First-principles data

C11H9FN2O3 (space group P-1, triclinic) was studied in r2SCAN+rVV10, where its electrons per atom (filled shells, N 2p) equals 3.5, its band centre from the valence band top (filled shells, N 2p) equals -3.37 eV, its electrons per atom (filled shells, F 2p) equals 5.3 and its band centre from the valence band top (filled shells, F 2p) equals -5.53 eV. Within r2SCAN shifted to the HSE06 gap, cesium manganese hydride (CsMnH3) (space group P63/mmc, hexagonal) is found to have a refractive index at 589 nm (across c) of 1.94 and a refractive index at 589 nm (along c) of 2.24. Within r2SCAN, RbMgPO4 (space group Pna21, orthorhombic) is found to have a mean electron mass of 0.50 m_e. Within r2SCAN+rVV10, Cs2Sc2US6 (space group C2/m) is found to have an electrons per atom (filled shells, S 3p) of 4.8 and a band centre from the valence band top (filled shells, S 3p) of -2.85 eV. calcium gallium germanide (Ca4Ga3Ge) (space group Pmm2, orthorhombic) was studied in r2SCAN, where its field gradient Vzz (Ge) equals -4.50 ×10²¹ V/m², its field gradient's asymmetry (Ge) equals 0.77, its quadrupole coupling size (Ge) equals 21.3 MHz and its highest NQR line (Ge) equals 3.38 MHz. the La-Cd-Tl compound La4Cd3Tl (space group R-3m, rhombohedral) was studied in r2SCAN, where its magnetisation equals 0.092 T and its spin polarisation at Fermi level equals 22 %. Pb2Ni(PO4)2 (space group P21/c, monoclinic) was studied in r2SCAN+U, where its elastic constant (C46) equals 1.3 GPa. lanthanum gadolinium nitride (LaGdN2) (space group R-3m, rhombohedral) was studied in r2SCAN, where its energy of formation equals -1.6 eV/atom. sodium strontium scandium chloride (NaSrScCl6) (space group P-31c, trigonal) was studied in r2SCAN+rVV10, where its mean Bader charge (Na) equals 0.90 e, its mean Bader charge (Sr) equals 1.63 e, its mean Bader charge (Sc) equals 2.02 e and its mean Bader charge (Cl) equals -0.76 e. yttrium gallium sulfide (Y3GaS) (space group Cmcm, orthorhombic) was studied in r2SCAN+rVV10, where its electrons per atom (filled shells, Y 4d) equals 2.0, its band centre from the Fermi level (filled shells, Y 4d) equals -2.09 eV, its electrons per atom (filled shells, Ga 4s) equals 1.2, its band centre from the Fermi level (filled shells, Ga 4s) equals -6.11 eV, its electrons per atom (filled shells, Ga 4p) equals 2.6 and its band centre from the Fermi level (filled shells, Ga 4p) equals -1.52 eV. Within r2SCAN, W2Fe5AlB2 (space group P4/mbm) is found to have a states at the Fermi level per eV per atom of its element (W 5d) of 0.34, a states at the Fermi level per eV per atom of its element (Fe 3d) of 0.47, a states at the Fermi level per eV per atom of its element (Al 3p) of 0.045 and a states at the Fermi level per eV per atom of its element (B 2p) of 0.065. Within r2SCAN + spin-orbit coupling, ordered Na0.75Li0.25TlBr2 (space group R-3m, rhombohedral) is found to have a valence spin splitting of 0.00 meV, a valence spin splitting coefficient α of 0.00 eV Å, a conduction spin splitting of 0.00 meV and a conduction spin splitting coefficient α of 0.00 eV Å. Cs2Pt3Po4 (space group Fmmm, orthorhombic) was studied in r2SCAN+rVV10, where its electron density of states mass equals 1.1 m_e, its effective density of conduction states at 300 K equals 2.9e+19 per cm³, its distance to the next conduction band equals 0.43 eV, its hole mass equals 0.64 m_e, its hole density of states mass equals 1.2 m_e and its effective density of valence states at 300 K equals 3.3e+19 per cm³. C22H14N4O4 (space group P-1, triclinic) was studied in r2SCAN+rVV10, where its electrons per atom (filled shells, C 2p) equals 2.7, its band centre from the valence band top (filled shells, C 2p) equals -5.41 eV, its electrons per atom (filled shells, H 1s) equals 0.6, its band centre from the valence band top (filled shells, H 1s) equals -6.98 eV, its electrons per atom (filled shells, O 2p) equals 4.4 and its band centre from the valence band top (filled shells, O 2p) equals -4.36 eV. Within r2SCAN, the Cu-Au-Ga compound Cu2Au3Ga (space group Cmmm, orthorhombic) is found to have a field gradient Vzz (Ga) of 1.50 ×10²¹ V/m², a field gradient's asymmetry (Ga) of 0.21, a quadrupole coupling size (Ga) of 6.19 MHz and a highest NQR line (Ga) of 3.12 MHz. Within r2SCAN, calcium nickel palladium arsenide (Ca2Ni3PdAs4) (space group P-4m2, tetragonal) is found to have an electrons per atom (filled shells, Ni 3d) of 8.9, a band centre from the Fermi level (filled shells, Ni 3d) of -2.02 eV, an electrons per atom (filled shells, Pd 4d) of 9.3, a band centre from the Fermi level (filled shells, Pd 4d) of -3.55 eV, an electrons per atom (filled shells, As 4s) of 1.7 and a band centre from the Fermi level (filled shells, As 4s) of -11.58 eV. La4SbSeS2 (space group P2/m, monoclinic) was studied in r2SCAN+rVV10, where its electrons per atom (filled shells, La 5d) equals 2.1, its electrons per atom (filled shells, La 4f) equals 0.2, its band centre from the Fermi level (filled shells, La 4f) equals -2.24 eV, its electrons per atom (filled shells, Sb 5s) equals 1.4, its band centre from the Fermi level (filled shells, Sb 5s) equals -9.25 eV and its electrons per atom (filled shells, Sb 5p) equals 3.7. Within r2SCAN, GdCo4B (space group P6/mmm) is found to have a magnetisation of 0.40 T and a spin polarisation at Fermi level of 32 %. Experimentally, it has a saturation moment per atom of 0.542 μB (CeCo4B type, 4.2 K). C9H12Cu2N8O3 (space group P-1) was studied in r2SCAN+rVV10, where its bulk modulus equals 16 GPa. the Ba-Ca-Ag compound BaCaAg3 (space group Cmcm, orthorhombic) was studied in r2SCAN, where its bulk modulus equals 37 GPa. LiMoO2(PO4) (space group P21/c) was studied in r2SCAN, where its shear modulus equals 38.0 GPa, its Young's modulus equals 94.0 GPa, its Poisson ratio equals 0.24, its density equals 3.40 g/cm³, its hydrostatic bulk modulus equals 53.0 GPa and its universal anisotropy index equals 1.1. Within r2SCAN+U+rVV10, Cr(NH3)2HP2O7·3H2O (space group P-1) is found to have a field gradient Vzz (Cr) of -2.65 ×10²¹ V/m², a field gradient's asymmetry (Cr) of 0.83, a quadrupole coupling size (Cr) of 9.61 MHz and a highest NQR line (Cr) of 5.33 MHz. Nb4H3S8 (space group P-6m2, hexagonal) was studied in r2SCAN+rVV10, where its hole mass (in the ab plane) equals 3.3 m_e. C16H20O2S (space group P-1, triclinic) was studied in r2SCAN+rVV10, where its hole mass (at 4° from [01−1]) equals 9.0 m_e.